bare Ru(0001) slab, reaction [C2H5O]* + Hf(NMe2)4 → NMe2* + [C2H5O]Hf(NMe2)3 (Hf(NMe2)4 = tetrakis(dimethylamido)hafnium) at a full inhibitor layer of ethanol (bound by EtOH → C2H5O* + ½ H2; 5.7 per nm²), 1.57 nm² periodic slab model | rev-vdW-DF2//r²SCAN+rVV10 (remark: not checked against measurements; the separated products may be too high) | energy of the separated products relative to the separated reactants 0.99 eV
OH-terminated a-MoO₃ (4.1 OH/nm²) as a model for molybdenum native oxide, reaction MoCl5 → MoCl4* + Cl* at a full inhibitor layer of butanethiol (bound by BuSH + OH* → C4H9S* + H2O; 4.1 per nm²), less one molecule per cell,, 1.46 nm² periodic slab model | r²SCAN+rVV10 (remark: not checked against measurements; a product has no bond to the surface, and might desorb; a surface atom is drawn up, over an unknown barrier; may be too low, as electrons probably enter the slab's coarsely sampled conduction band; one patch of a glass that a learned potential made) | reaction energy with the products still adsorbed, referenced to the separated reactants -1.45 eV
the reaction CCC* → C2* + C* on Si-terminated TaSi2(10-12) | optB88-vdW//rev-vdW-DF2 (remark: not checked against measurements; the surface itself rearranges) | energy of reaction with all species adsorbed separately 0.85 eV
CCH₂CH₂CCCH₂CHC* dissociation to CCH₂CH₂CCCHCHC* + H* at the (111) surface of iridium | RPBE//rev-vdW-DF2 (remark: not checked against measurements) | energy of reaction with all species adsorbed separately 0.02 eV
decomposition of adsorbed SiCl₃N(C(CH₃)(NCH₃))(CH₃) to adsorbed Me-amd and SiCl₃ on Ni-terminated δ-phase Ni₂Si(100) (lattice parameters b < a < c), Me-amd: N,N'-dimethylacetamidinate | r²SCAN+rVV10//rev-vdW-DF2 (remark: not checked against measurements; a lower, chelated state may have been missed) | energy of reaction with all species adsorbed separately -1.13 eV
Al(CH₃)₂Cl₂* + CoCl* → Al(CH₃)Cl₂* + Co(CH₃)Cl* on CoAl(110) (Al/Co termination) | RPBE//rev-vdW-DF2 (remark: this method puts whole depositions too far uphill; a bond is so stretched that an adsorbate may be little more than its pieces; a pose with a barely broken bond is lower; the program warned about an electronic state) | energy of reaction with all species adsorbed separately 0.57 eV
breakdown of CH₂OH already adsorbed on molybdenum (110) into CH₂* and OH* | r²SCAN+rVV10//rev-vdW-DF2 (remark: not checked against measurements) | energy of reaction with all species adsorbed separately -1.83 eV
reaction Mo(N(CH3)2)(NH2)* → Mo(HN(CH3)2)(NH)* on Mo/N-terminated β-Mo2N(001) | r²SCAN+rVV10//rev-vdW-DF2 (remark: this method puts whole depositions too far uphill) | energy of reaction with all species adsorbed separately 0.97 eV
reaction Al(C2H5)* → Al* + C2H5* on Al-terminated Al3Ti(110) | optB88-vdW//rev-vdW-DF2 (remark: this method puts whole depositions too far uphill) | energy of reaction with all species adsorbed separately 0.45 eV
amorphous Al₂O₃ film surface with an areal OH density of 7.2/nm², reaction [C8H17S]* + MoCl5 → Cl* + [C8H17S]MoCl4 at a full inhibitor layer of 1-octanethiol (bound by OctSH + OH* → C8H17S* + H2O; 4.5 per nm²), 1.11 nm² periodic slab model | HSE06-D3(BJ)//r²SCAN+rVV10 (remark: not checked against measurements; one patch of a glass that a learned potential made; the separated products may be too high; the slab has a lower form) | energy of the separated products relative to the separated reactants -0.31 eV
the reaction WOI2* → WOI* + I* on Si-terminated tetragonal WSi2(112) | r²SCAN+rVV10//rev-vdW-DF2 (remark: this method puts whole depositions too far uphill; the surface itself rearranges) | energy of reaction with all species adsorbed separately -0.73 eV
the reaction Al(CH3)BrCl* → Al(CH3)Br* + Cl* on Al-terminated Al3Ta(110) | r²SCAN+rVV10//rev-vdW-DF2 (remark: this method puts whole depositions too far uphill) | energy of reaction with all species adsorbed separately 0.52 eV
amorphous WO₃ surface bearing 4.1 OH groups per square nanometer, a model of the native oxide on W metal, reaction [C4H9S]* + MoCl5 → Cl* + [C4H9S]MoCl4 at a full inhibitor layer of butanethiol (bound by BuSH + OH* → C4H9S* + H2O; 4.1 per nm²), 1.46 nm² periodic slab model | r²SCAN+rVV10 (remark: not checked against measurements; one patch of a glass that a learned potential made; other bonds change too) | energy of the separated products relative to the separated reactants 0.82 eV
reaction Co(tmeda)Cl2* + H* → Co(tmeda)Cl* + HCl* on Co/Si-terminated CoSi(100), tmeda: tetramethylethylenediamine | RPBE//rev-vdW-DF2 (remark: this method puts whole depositions too far uphill) | energy of reaction with all species adsorbed separately 0.96 eV
methylated amorphous SiO2 (a model of SiOCH), with 2.8 Si-CH3 and 1.4 OH per nm², reaction O-H* + RuO4 → O-RuO3(OH)*, 1.45 nm² cell | optB88-vdW//r²SCAN+rVV10 (remark: not checked against measurements; one patch of a glass that a learned potential made; the slab may have a lower form) | reaction energy with the products still adsorbed, referenced to the separated reactants 0.52 eV
amorphous HfO2 with 6.7 OH per nm², reaction O-H* + Hf(NMe2)4 → O-Hf(NMe2)3* + HNMe2 (Hf(NMe2)4 = tetrakis(dimethylamido)hafnium) at a full inhibitor layer of hexafluoroacetylacetone (enol) (bound by Hhfac + OH* → C5HO2F6* + H2O; 2.5 per nm²), 1.19 nm² cell | rev-vdW-DF2//r²SCAN+rVV10 (remark: not checked against measurements; a surface atom is drawn up, over an unknown barrier; one patch of a glass that a learned potential made) | reaction energy with the products still adsorbed, referenced to the separated reactants 1.06 eV | energy of the separated products relative to the separated reactants 0.72 eV